First-principles data

We ran r²SCAN on an O atom (neighbours Zn at 1.96 Å (which has 4 O), Zn at 1.97 Å (3 O), Ga at 2.11 Å (5 O), In at 2.19 Å (6 O); 3.38 Å from the defect) at an O vacancy holding one H (charge -1; as H on metal; the missing O was bonded to 1 In, 1 Ga and 2 Zn; nearest metals Ga at 1.9 Å, Zn at 2.1 Å, In at 2.3 Å, Ga at 2.4 Å and Zn at 2.5 Å) in amorphous phase of InGaZnO$_{4}$ (270 K/ps quench) (remark: not checked against measurements; a learned potential made the glass; metals trap two of the electrons, and in HSE06 such forms are almost never as stable as charge +1; without the cell's charged background, about 0.2 eV higher per unit of positive charge; with the core hole its sign may differ) and found that its initial-state O 1s binding-energy shift (relative to its element's mean in the defect-free film) is 0.24 eV and its initial-state O 1s binding-energy shift (relative to the same atom without the defect) is 0.51 eV.